DFT results

compound & symmetry & system & functional & result \\
\hline
CaBe2As2 & P-3m1 & - & DFT-r2SCAN & unsigned quadrupole coupling constant (QCC) of Be 0.060 MHz; Be NQR frequency ν_NQR (highest line) 0.030 MHz; electric field gradient (EFG) Vzz at arsenic nuclei -0.58 ×10²¹ V/m²; As quadrupolar asymmetry parameter ηQ 0.00; unsigned quadrupole coupling constant (QCC) of As 4.36 MHz; As NQR frequency ν_NQR (highest line) 2.18 MHz \\
orthorhombic Nb2MnIr5 & Amm2, no. 38 & 193Ir Mössbauer resonance & DFT-r2SCAN & mean isomer shift δ with respect to metallic iridium 0.73 mm/s \\
monoclinic Cs6AuH5 & C2/m, no. 12 & - & r2SCAN+rVV10 & convex hull distance ΔE_hull 37 meV atom⁻¹; energy of cohesion 1.95 eV per atom; crystallographic density Dx 4.11 g/cm^3; spin-orbit-corrected formation energy per atom -0.257 eV per atom \\
monophosphate tungsten bronze W4O10(PO4) & - & - & DFT-HSE06 & calculated energy band gap 0.00 eV \\
monoclinic Sr2AuGe & P2_1/m, no. 11 & - & DFT-r2SCAN & C46 0.7 GPa \\
hexagonal YAuSi & P6_3/mmc, no. 194 & - & DFT-HSE06 & calculated energy band gap 0.00 eV \\
tetragonal PaNiBN & P4/nmm, no. 129 & - & DFT-r2SCAN & mean Pa Bader volume 17.3 Å³; mean Ni Bader volume 10.9 Å³; mean B Bader volume 6.7 Å³; mean N Bader volume 11.6 Å³ \\
monoclinic NaTl2YF6 & C2/m, no. 12 & - & DFT-r2SCAN & ΔE(VB1–VB2) 0.00 eV \\
trigonal WMo2Te4Se2 & P3m1, no. 156 & - & r2SCAN+rVV10 & ΔE(VB1–VB2) 0.17 eV \\
Li2PuBr6 & P-31m & - & r2SCAN+rVV10 shifted to the HSE06 gap & zero-frequency electronic refractive index 1.96; high-frequency dielectric constant 3.85; RI at 589 nm 2.09; Δn(λ → ∞) 0.092; birefringence at 589 nm 0.171; direct-transition absorption onset at α = 1 × 10⁴ cm⁻¹ 2.25 eV \\
monoclinic V7S8 & C2, no. 5 & - & DFT-r2SCAN & product of resistivity and electron mean free path along the least favourable axis 97.4 ×10⁻¹⁶ Ω m² \\
tetragonal K2TlPaF8 & I-4m2, no. 119 & - & DFT-r2SCAN & ΔE(VB1–VB2) 1.61 eV \\